| Compound | Case | Functional | Remark | Result |
|---|---|---|---|---|
| originally bare rutile-type TiO2(110) slab with 5.2 O nm⁻² removed and 2 Cl added in place of each | removal of one surface atom as TiCl4(g), A = 1.15 nm² per surface cell | rev-vdW-DF2//r2SCAN+rVV10 | not checked against measurements; a rebuilt layer, which a real surface needn't reach; an upper bound; sensitive to the slab's thickness | energy cost of removal at the easiest site found, with any ligands abstracted from the surface 2.50 eV |
| SiH3 adsorbed on Ru(0001) precovered with 11.8 Si per nm² | 1.02 nm² cell | rev-vdW-DF2 | the surface itself rearranges; the layer rearranges into a lower form than its reference | net charge of the adsorbed species by Bader analysis 0.15 e; adsorption-induced work function change -0.17 eV; highest-frequency harmonic mode of the adsorbate 2159 cm⁻¹ |
| amorphous phase of In-Ga-Zn-O with 3:1:1 cation stoichiometry | In atom (neighbours O at 2.02, 2.03, 2.09 and 2.16 Å; nearest metal In at 3.23 Å; 2.1 Å from the defect) at an O vacancy (charge +2; the missing O was bonded to 3 In; nearest metals In at 2.1 Å, In at 2.2 Å, In at 2.3 Å, In at 3.2 Å and In at 3.3 Å) | HSE06 on r2SCAN geometries | such values missed their lab check, which had only other elements; a learned potential made the glass | ¹¹⁵In quadrupolar coupling constant C_Q 334 MHz; asymmetry ηQ of the quadrupole coupling tensor 0.69 |
| dissociation of GaH3(CO) into GaH2(CO) and H in the gas phase | - | r2SCAN-D4//ωB97X-D3(BJ) | not checked against measurements | BDE at 0 K 2.89 eV |